Formula & Case & Method & Remark & Result \\
\hline
HCl on amorphous Ta2O5 with 4.7 OH/nm² & coverage 0.79 per nm², reacted: split into Cl (on Ta) and H (on O), 1 Cl-H bond opened & rev-vdW-DF2//r²SCAN+rVV10 & not checked against measurements; one small patch, and a learned potential made the glass; the surface is metastable, as it has a lower form; other products may be lower & energy of reactive adsorption from the gas phase, negative for exothermic adsorption -1.25 eV \\
gaseous Ru(C2H4) & name: (ethylene)ruthenium & B2GP-PLYP-D3(BJ)//ωB97X-D3(BJ) & not checked against measurements & vertical ionization energy 6.96 eV; adiabatic ionization potential 6.82 eV; vertical first electron affinity 0.34 eV; EA_ad 0.36 eV; vertical detachment energy (VDE) of the anion 0.35 eV \\